DFT results

Sn2GeSSe5, In-on-Sn substitution (next to 2 S and 4 Se) in a sheet, 16.7% In by PBE (remark: doubtful: the moment doesn't fit the electron count, so bands are partly filled on this k-mesh) → total spin magnetic moment of the cell 0.779 μ_B, highest spin magnetic moment among all atomic sites 0.079 μ_B